Simulation summary

## InMe3 adsorbed on fluorinated wurtzite ZnO(0001), with 5.6 bridging F per nm², coverage 0.92 per nm², intact
rev-vdW-DF2//r2SCAN+rVV10 results
remark: not checked against measurements; the slab has an unscreened polarization field; at best metastable, as a reacted form is lower in r2SCAN+rVV10; a bond of the surface opens
adsorbate binding energy Eb (more negative = stronger binding): -1.14 eV

## hexafluoroacetylacetone (enol) adsorbed on Si(110), with one H on each top Si atom, coverage 0.80 per nm², intact
ωB97M-V//r2SCAN+rVV10 results
remark: not checked against measurements; at best metastable, as a reacted form is lower in r2SCAN+rVV10
adsorbate binding energy Eb (more negative = stronger binding): -0.51 eV

## MeOH adsorbed on AlN(10-10), with one NH2 on each top Al and one H on each top N, coverage 1.08 per nm², intact
r2SCAN+rVV10 results
remark: not checked against measurements
adsorbate binding energy Eb (more negative = stronger binding): -0.60 eV

## acetic acid adsorbed on fluorinated MgO(111), with 13.1 bridging F per nm², coverage 1.09 per nm², intact
HSE06-D3//r2SCAN+rVV10 results
remark: not checked against measurements
adsorbate binding energy Eb (more negative = stronger binding): -0.35 eV

## O3/Ru(0001) precovered with hfac at a density of 1.3 nm⁻², 1.59 nm² cell, hfac: hexafluoroacetylacetonate
optB88-vdW//rev-vdW-DF2 results
remark: the same calculation in rev-vdW-DF2 missed its lab check on clean surfaces; an adsorbed state may be short-lived; only a state on top of the layer, and a chemisorbed one may have been missed; it may split as it lands
adsorption energy ΔE_ads (exothermic negative): -0.30 eV

## SiI4(ads) on bare cubic-phase TaN(100), distorted, coverage 0.65 per nm², intact
r2SCAN+rVV10 results
remark: this method missed its lab check; partly dissociated, with a bond stretched by over 18%; the thin slab distorts; the surface is metastable, as it has a lower form; at best metastable, as a reacted form is lower in r2SCAN+rVV10
adsorbate binding energy Eb (more negative = stronger binding): -5.18 eV

## octafluorocyclobutane adsorbed on bare GaN(10-10), coverage 1.01 per nm², intact
r2SCAN+rVV10 results
remark: not checked against measurements
adsorbate binding energy Eb (more negative = stronger binding): -0.55 eV

## atomic N adsorbed on bare GaP(110), coverage 0.80 per nm²
r2SCAN+rVV10 results
remark: this method missed its lab check; a bond of the surface opens
adsorbate binding energy Eb (more negative = stronger binding): -3.56 eV
ΔE_ads relative to ½ N2(g): 1.23 eV

## SiHCl3 adsorbed on Si-terminated PtSi(011) (axes b < a < c) precovered with 3.8 CH3 per nm², 1.58 nm² cell
r2SCAN+rVV10//rev-vdW-DF2 results
remark: the same calculation in rev-vdW-DF2 missed its lab check on clean surfaces
adsorption energy ΔE_ads (exothermic negative): -0.51 eV
coverage-induced change in adsorption energy from the clean surface (positive if weaker): -0.09 eV

## Si3H8(ads) on (Co,Si)-terminated CoSi(100) with CH2CHCH2(ads) already present at 3.4 nm⁻², 1.17 nm² cell
RPBE//rev-vdW-DF2 results
remark: the same calculation in rev-vdW-DF2 missed its lab check on clean surfaces; the layer rearranges into a higher form than its reference, and a lower one may exist; it may split as it lands
adsorption energy ΔE_ads (exothermic negative): 0.35 eV

## SiMe2(NMe2)2 adsorbed on fluorinated bixbyite In2O3(111), with 3.4 bridging F per nm², coverage 0.56 per nm², intact
HSE06-D3//r2SCAN+rVV10 results
remark: not checked against measurements; a bond of the surface opens
adsorbate binding energy Eb (more negative = stronger binding): -1.43 eV

## Sn(NMe2)4 adsorbed on bare In0.5Ga0.5As(110), coverage 0.51 per nm², intact
rev-vdW-DF2//r2SCAN+rVV10 results
remark: the same calculation in r2SCAN+rVV10 missed its lab check; partly dissociated, with a bond stretched by over 18%; the alloy is an ordered stand-in
adsorbate binding energy Eb (more negative = stronger binding): -1.83 eV

## H2O on Cl/Ir(111) at an Cl precoverage of 7.8 atoms/nm², 1.03 nm² cell
r2SCAN+rVV10//rev-vdW-DF2 results
remark: the same calculation in rev-vdW-DF2 missed its lab check on clean surfaces; the layer rearranges into a higher form than its reference, and a lower one may exist; the search may have missed a lower arrangement of the layer
adsorption energy ΔE_ads (exothermic negative): -1.04 eV
coverage-induced change in adsorption energy from the clean surface (positive if weaker): -0.34 eV

## Rh(EtCp)(chd) adsorbed on Rh(111) precovered with 1.3 (EtCp) per nm², 1.57 nm² cell, chd: 1,3-cyclohexadiene
rev-vdW-DF2 results
remark: this method missed its lab check on clean surfaces
adsorption energy ΔE_ads (exothermic negative): -1.18 eV
coverage-induced change in adsorption energy from the clean surface (positive if weaker): 0.32 eV

## hexafluoroacetylacetone (enol) adsorbed on amorphous HfO2 with 6.7 F per nm², coverage 0.84 per nm², intact
RPBE-D3//r2SCAN+rVV10 results
remark: not checked against measurements; one small patch, and a learned potential made the glass; the surface is metastable, as it has a lower form; a bond of the surface opens
adsorbate binding energy Eb (more negative = stronger binding): -0.46 eV

## Si3H8 adsorbed on Ru/Si-terminated CsCl-type RuSi(110) precovered with 6.2 CO per nm², 0.97 nm² cell
rev-vdW-DF2 results
remark: this method missed its lab check on clean surfaces; it may split as it lands
adsorption energy ΔE_ads (exothermic negative): -1.20 eV

## acetylacetone (enol) adsorbed on fluorinated α-Al2O3(1-102), with 8.2 terminal F and 8.2 bridging F per nm², coverage 0.82 per nm², intact
ωB97M-V//r2SCAN+rVV10 results
remark: not checked against measurements; the surface is metastable, as it has a lower form; a bond of the surface opens
adsorbate binding energy Eb (more negative = stronger binding): -2.77 eV

## MoO2I2 on Zn/Mo(110) at an Zn precoverage of 14.3 atoms/nm², 1.12 nm² cell
optB88-vdW//rev-vdW-DF2 results
remark: the same calculation in rev-vdW-DF2 missed its lab check on clean surfaces; an adsorbed state may be short-lived; it may split as it lands
adsorption energy ΔE_ads (exothermic negative): -1.72 eV
coverage-induced change in adsorption energy from the clean surface (positive if weaker): 4.42 eV

## HfCpCl3 adsorbed on Hf/N-terminated HfN(100)
r2SCAN+rVV10//rev-vdW-DF2 results
remark: the same calculation in rev-vdW-DF2 missed its lab check
adsorption energy ΔE_ads (exothermic negative): -4.06 eV
formation energy relative to Hf(s), CH4(g), HCl(g) and H2(g): -3.26 eV

## Ti(OiPr)4 adsorbed on bare β-Si3N4(0001), coverage 0.67 per nm², intact
RPBE-D3//r2SCAN+rVV10 results
remark: not checked against measurements; the surface is metastable, as it has a lower form
adsorbate binding energy Eb (more negative = stronger binding): -5.20 eV

## tetrakis(dimethylamido)titanium on clean Pt(111), coverage 0.94 per nm², intact
r2SCAN+rVV10 results
remark: this method missed its lab check; the program warned about an electronic state
adsorbate binding energy Eb (more negative = stronger binding): -3.57 eV

## Si2H6 on fluorinated β-Ga2O3(010) (2.9 terminal F and 8.7 bridging F per nm²), coverage 0.73 per nm², intact
rev-vdW-DF2//r2SCAN+rVV10 results
remark: not checked against measurements; the surface is metastable, as it has a lower form; at best metastable, as a reacted form is lower in r2SCAN+rVV10
adsorbate binding energy Eb (more negative = stronger binding): -0.77 eV

## SiH2I2 adsorbed on Si-terminated C54-TiSi2(111) precovered with 4.4 CH3CH(CH3)O per nm², 1.36 nm² cell
rev-vdW-DF2 results
remark: this method missed its lab check on clean surfaces; the surface itself rearranges; the layer rearranges into a lower form than its reference; an adsorbed state may be short-lived; the search may have missed a lower arrangement of the layer
adsorption energy ΔE_ads (exothermic negative): -0.34 eV

## AlH3(N(CH3)3) adsorbed on Al-terminated θ-CuAl2(001) precovered with 3.3 (Cp) per nm², 1.83 nm² cell
optB88-vdW//rev-vdW-DF2 results
remark: the same calculation in rev-vdW-DF2 missed its lab check on clean surfaces; the surface itself rearranges; an adsorbed state may be short-lived; the search may have missed a lower arrangement of the layer
adsorption energy ΔE_ads (exothermic negative): -1.09 eV

## atomic I on the (111) facet of NiSi terminated by both Ni and Si, precovered with 7.8 Ni per square nanometre, 1.16 nm² cell
optB88-vdW//rev-vdW-DF2 results
remark: the same calculation in rev-vdW-DF2 missed its lab check on clean surfaces
adsorption energy ΔE_ads (exothermic negative): -3.31 eV
coverage-induced change in adsorption energy from the clean surface (positive if weaker): -0.51 eV

## AlCl3 on Al/Sc-terminated Al3Sc(111) with preadsorbed acac (2.5 nm⁻²), 2.03 nm² cell, acac: acetylacetonate
rev-vdW-DF2 results
remark: this method missed its lab check on clean surfaces; the layer rearranges into a higher form than its reference, and a lower one may exist
adsorption energy ΔE_ads (exothermic negative): -1.91 eV

## Si3H8 adsorbed on Si-terminated NiSi2(111) precovered with 15.6 Ni per nm², 1.15 nm² cell
r2SCAN+rVV10//rev-vdW-DF2 results
remark: the same calculation in rev-vdW-DF2 missed its lab check on clean surfaces; an adsorbate has partly split; it may split as it lands
adsorption energy ΔE_ads (exothermic negative): -3.91 eV

## EtSH adsorbed on bare Cu(110), coverage 0.93 per nm², intact
r2SCAN+rVV10 results
remark: this method missed its lab check
adsorbate binding energy Eb (more negative = stronger binding): -1.23 eV

## Sn(NMe2)4 adsorbed on fluorinated rutile SnO2(110), with 4.7 terminal F and 4.7 bridging F per nm², coverage 0.78 per nm², intact
RPBE-D3//r2SCAN+rVV10 results
remark: not checked against measurements; the gap nearly closes, so it's sensitive to the cell and method; depends on the slab's thickness; at best metastable, as a reacted form is lower in r2SCAN+rVV10
adsorbate binding energy Eb (more negative = stronger binding): -1.97 eV

## SiMe3(NMe2) adsorbed on bare tetragonal W2N(001), of the β-Mo2N type, coverage 0.68 per nm², intact
r2SCAN+rVV10 results
remark: this method missed its lab check; the surface is metastable, as it has a lower form; at best metastable, as a reacted form is lower in r2SCAN+rVV10
adsorbate binding energy Eb (more negative = stronger binding): -1.75 eV

## Hf(NMe2)4 adsorbed on Ge(110), with one H on each top Ge atom, coverage 0.74 per nm², intact
ωB97M-V//r2SCAN+rVV10 results
remark: not checked against measurements
adsorbate binding energy Eb (more negative = stronger binding): -0.68 eV

## Si2Cl6 adsorbed on bare GaAs(110), coverage 0.74 per nm², intact
r2SCAN+rVV10 in VASP results
remark: this method missed its lab check; at best metastable, as a reacted form is lower in r2SCAN+rVV10
adsorbate binding energy Eb (more negative = stronger binding): -0.63 eV